HSE06 ΔSCF on r2SCAN+rVV10 geometries run on Al₂O₃ (amorphous, 7.2 surface F per nm²), F atom (bonded to Al of the surface) of reacted SiF4 (split into F3Si (on Al, F and O) and F (on Al)), coverage 0.90 per nm² (remark: its lab check passed, but had no case like this; one small patch, and a learned potential made the glass; the surface is metastable, as it has a lower form; other products may be lower) finished: F 1s core-level binding energy (CLBE, from the surface's pre-adsorption vacuum level, aligned to one measured peak) = 691.07 eV
HSE06 ΔSCF on r2SCAN+rVV10 geometries run on hydroxylated m-HfO₂(1̄11) with terminal and bridging OH coverages of 2.3 and 2.3 nm⁻², F atom (bonded to Si, and to Hf of the surface; one of 2 alike) of intact adsorbed SiF4, coverage 0.76 per nm² (remark: its lab check passed, but had no case like this) finished: F 1s core-level binding energy (CLBE, from the surface's pre-adsorption vacuum level, aligned to one measured peak) = 690.68 eV